α-cristobalite SiO2(101) with a single-silanol density of 4.9 nm⁻², band of the symmetric C-H stretch of CH3 bonded to N (4 modes per cell) at the reacting site after the step O-H* + SiMe2(NMe2)2 → O-SiMe(NMe2)2* + CH4, cell area 1.6 nm² by r2SCAN+rVV10 (remark: not checked against measurements; the product may have lower forms) -> infrared intensity (per cell, field normal to the surface) 98 km/mol
otherwise H-terminated Si(001)-2×1, band of the symmetric Ge-H stretch of GeH3 bonded to Ge (2 modes per cell) at the reacting site after the step Ge2H6(g) → GeH3* + GeH3* (at neighbouring atoms of two dimers in one row (bare Ge and bare Ge)), cell area 2.4 nm² by r2SCAN+rVV10 (remark: not checked against measurements; this method's intensities are noisy on Si and Ge, and weak ones by twofold or more; the product may have lower forms) -> infrared intensity (per cell, field normal to the surface) 51 km/mol